TiZrS4 in P3m1, -1.5% uniaxial strain along [11-20] by PBE+D3(BJ) → average volume per atom 20.2 Å³ per atom